Q: What does r²SCAN give for Li4ZrRuO6 in C2?
A: The theoretical minimum direct energy gap is 0.30 eV.

Q: What does r²SCAN give for Sc3RhSi3 in C2/m, #12?
A: The zz component of the Rh electric-field-gradient tensor in its principal axis system is 4.03 ×10²¹ V/m² and the ηQ(Rh) is 0.77.

Task: estimate the r²SCAN result for Sr2PtHfO6 in Fm-3m.
Answer: shortest Pt–O distance 1.99 Å, shortest Hf–O distance 2.04 Å and shortest Sr–O distance 2.85 Å

Task: estimate the r²SCAN+U+rVV10 result for Cs3K3MnCl8 in R-3m, #166.
Answer: saturation magnetization 0.11 T

Task: estimate the r²SCAN with spin–orbit coupling result for Cu2As4S3Cl2 in P21/m, #11.
Answer: spin-orbit-induced spin splitting in the valence band 0.00 meV, VB spin-splitting coefficient α 0.00 eV Å, energy separation of the spin-split conduction bands 0.00 meV and SOC-induced spin-splitting parameter α (conduction band) 0.00 eV Å

Q: What does r²SCAN give for RbNaSeO4 in P63, #173?
A: The density-of-states mass of conduction electrons is 0.56 m₀, the effective conduction band density of states (300 K) is 1e+19 cm^-3, the energy separation to the next conduction band is 1.12 eV, the effective mass of a hole (m*h) is 12 m₀, the hole DOS effective mass is 22 m₀ and the effective density of states at the valence band edge at 300 K is 2.5e+21 cm^-3.

Task: estimate the r²SCAN+rVV10 result for Tl3Cd2PaSe6 in C2/m, #12.
Answer: theoretical SOC-corrected minimum direct gap 1.22 eV

Q: What does r²SCAN give for Y2Pd3Ag2 in C2/m, #12?
A: The plasma energy is 3.85 eV, the root-mean-square Fermi velocity is 5.51 ×10⁵ m/s, the product of electrical resistivity ρ and carrier mean free path λ is 19.3 ×10⁻¹⁶ Ω m², the minimum plasma frequency is 3.44 eV, the maximum Drude plasma frequency is 4.12 eV and the figure of merit ρλ along the optimal transport axis is 16.3 ×10⁻¹⁶ Ω m².

Q: What does r²SCAN give for Y3Al4Si2 in P-62m, #189?
A: The average volume of yttrium atoms by Bader partitioning is 16.1 Å³, the average volume of aluminum atoms by Bader partitioning is 17.5 Å³ and the average volume of silicon atoms by Bader partitioning is 30.1 Å³.

Q: What does r²SCAN+rVV10 give for La4As2SeS in Imma?
A: The interband part of Im ε(ω) at a photon energy of 0.5 eV is 2.3, the interband part of Im ε(ω) at a photon energy of 0.75 eV is 0.75, the interband part of Im ε(ω) at a photon energy of 1 eV is 0.34, the interband part of Im ε(ω) at a photon energy of 1.25 eV is 0.23, the interband part of Im ε(ω) at a photon energy of 1.5 eV is 0.24 and the interband part of Im ε(ω) at a photon energy of 2 eV is 1.1.

Task: estimate the r²SCAN+rVV10 result for Sn6AsTe3S2 in C2/m, #12.
Answer: mean atomic volume 27.4 Å3/atom

Task: estimate the r²SCAN+U result for RbMnPuO6 in P312, #149.
Answer: μ_Mn 2.58 μ_B, μ_Pu 1.39 μ_B and μ_O -0.10 μ_B